First-principles data

At the r2SCAN+rVV10 level, the band of the antisymmetric deformation of SiH3 bonded to Si (mixed with the scissor of SiH2 bonded to C and Si; 2 modes per cell) at the reacting site after the step Si2H6(g) → Si2H5* + H* (at the two atoms of one dimer (bare Si and bare C)) on (2×1) reconstruction of clean Si(001) (lateral cell size 2.4 nm²) (remark: not checked against measurements; this method's intensities are noisy on Si and Ge, and weak ones by twofold or more; the product may have lower forms) shows an IR intensity per cell with the field normal to the surface of 46 km/mol.
According to PBEsol, the band of the bend of OH bonded to Si (mixed with the Si-O stretch of OH bonded to Si; motion of the slab's own bonds; one mode per cell) at the reacting site after the step O-H* + SiCl4 → O-SiCl3* + HCl on amorphous SiO2 with 4.1 OH/nm² (lateral cell size 1.5 nm²) (remark: not checked against measurements; one small patch, and a learned potential made the glass; the product may have lower forms; less sure, as it couples to atoms that were held) has an IR intensity per cell with the field normal to the surface of 0.0 km/mol.